Simulation summary

SnHgCl$_6$ (R$\bar{3}$, no. 148) was studied in B1WC, where its calculated band gap equals 2.59 eV.

Within GLLB-SC, Al$_2$BAs$_3$ (P3m1, no. 156) (ε$_{biax}$ = +3% in the (0001) plane, all other strains zero) is found to have a calculated band gap of 0.44 eV.

Within B3PW91, RaLi$_2$GeSe$_4$ (I$\bar{4}$2m, no. 121) (ε$_{biax}$ = +1.6% in the (001) plane, all other strains zero) is found to have a calculated band gap of 2.86 eV.

Within evGW0@r²SCAN, InSnRbBr$_6$ (P312, no. 149) is found to have a calculated band gap of 4.03 eV.

Within DFT-HSE06, Sc2SSe2 (Immm) (-1.5% biaxial strain in the (001) plane) is found to have a calculated band gap of 1.08 eV.

Within DFT-HSE06, Ga$_2$CuLiSe$_4$ (I$\bar{4}$2m, no. 121) is found to have a calculated band gap of 1.60 eV.

lanthanum lutetium oxide (Pnma, no. 62) (biaxial ε$_∥$ = +1%, (001) plane) was studied in ωB97X, where its calculated band gap equals 11.38 eV. As measured, unstrained LaLuO3 (perovskite, Pnma) has an optical gap of 5.6 eV.

Within DFT-HSE06, CsRbK2ZnAs2 (R3m) is found to have a calculated band gap of 1.17 eV.